Computed values

harmonic transition-state theory on r²SCAN+rVV10//rev-vdW-DF2 gives the reaction Ru(acac)2(CO)2* + O* → Ru(acac)2(CO)* + CO2* on Ru(10-15) (acac: acetylacetonate) (remark: the same calculation in rev-vdW-DF2 missed its lab check on barriers; only an estimate, as no saddle converged) a log10(kf/s⁻¹) at 200 °C, per site at unit coverages of -4.3, a log10(kf/s⁻¹) at 300 °C, per site at unit coverages of -1.0, a log10(kf/s⁻¹) at 400 °C, per site at unit coverages of 1.3 and a log10 kb (s⁻¹ per site, unit coverages) at 300 °C of -15.8.